1. trigonal In3AlNP3 in P3m1, #156: GFN1-xTB (tight binding) volume 22.9 Å³/atom